Formula, Symmetry, Functional, Net moment [μB/atom]
Ni4N, Pm-3m, GGA-PBEsol, 0.29
CsCeO2, P4/mmm, DFT-LDA, 0.06